TiZn6 [R-3m], (0001) surface, 13.8 Å film | BEEF-vdW | vacuum work function: 4.15 eV